DFT results

DFT-r2SCAN run on SnGe5Si2 (space group P3m1) finished: formation energy per atom = 0.06 eV/atom
DFT (LDA) run on Cd2Zn3SSe4 (space group Cm) finished: formation energy per atom = -0.65 eV/atom
PET-OMAD-S (machine-learned potential) run on In2Al2As3N (space group Amm2) finished: atomic volume = 21.7 Å^3/atom
DFT-PBEsol run on TaNbCN (space group Pmm2) finished: K_0 = 320 GPa
DFT-PBEsol run on CsAuHgTe2 (space group Cmme) finished: aggregate shear-wave velocity V_S = 0.770 km s⁻¹, elastic Debye temperature θ_D = 78.46 K
optB88-vdW run on Ba3Sr4O7 (space group Immm), -3.6% uniaxial strain along [001] finished: atomic volume = 19.2 Å^3/atom
DFT-HSE06 run on CsLiZnS2 (space group I-4m2) (remark: doubtful: it includes the strain energy of another functional's geometry) finished: formation energy per atom = -1.25 eV/atom
HSE06+D3(BJ) run on Hg3Sb2I2 (space group P-1) finished: atomic volume = 33.9 Å^3/atom